Computed values

Within r2SCAN meta-GGA, ScTiCu4Al2 (P4/mmm) is found to have a product of resistivity and electron mean free path along the least favourable axis of 17.6 ×10⁻¹⁶ Ω m².
Within r2SCAN meta-GGA, ScPd12In3 (P4/mmm) is found to have a product of resistivity and electron mean free path along the least favourable axis of 19.3 ×10⁻¹⁶ Ω m².
Within r2SCAN meta-GGA, Ba7PtAu4 (Cm) is found to have a product of resistivity and electron mean free path along the least favourable axis of 54.9 ×10⁻¹⁶ Ω m².
Zr4CoGe (P4/mcc) was studied in r2SCAN meta-GGA, where its product of resistivity and electron mean free path along the least favourable axis equals 24.9 ×10⁻¹⁶ Ω m² and its transport spin polarisation equals 3 %.
Within r2SCAN meta-GGA, V2MnPd8 (C2/m) is found to have a product of resistivity and electron mean free path along the least favourable axis of 21.4 ×10⁻¹⁶ Ω m² and a transport spin polarisation of 46 %.
Within r2SCAN meta-GGA, CuGa (C2/m) is found to have a product of resistivity and electron mean free path along the least favourable axis of 11.4 ×10⁻¹⁶ Ω m².
ScCo2In (Pmma) was studied in r2SCAN meta-GGA, where its product of resistivity and electron mean free path along the least favourable axis equals 130 ×10⁻¹⁶ Ω m².
NbRh2Zn (Pmmn) was studied in r2SCAN meta-GGA, where its product of resistivity and electron mean free path along the least favourable axis equals 21.2 ×10⁻¹⁶ Ω m².